First-principles data

Compound & Case & Functional & Force pulling the SiCl back (at 145.93 fs) [eV/Å] & Force pulling the SiCl back (at 179.79 fs) [eV/Å] & Force pulling the SiCl back (at 214.77 fs) [eV/Å] & Force pulling the SiCl back (at 253.08 fs) [eV/Å] & Force pulling the SiCl back (at 292.35 fs) [eV/Å] \\
\hline
(2×1)-reconstructed silicon (100) surface with one chlorine atom bonded to each dimer atom & recoil ejection of SiCl from the surface, off-normal kick of 25° (from the outward normal, random open azimuth) applied to SiCl as a unit, 9.442 eV, 3 surface Si-Si bonds, Si depth 1.94 Å below the highest atom, 1.18 nm² cell, T = 0 K, single run & r2SCAN molecular dynamics & 0.23 & 0.08 & 0.00 & 0.07 & 0.05 \\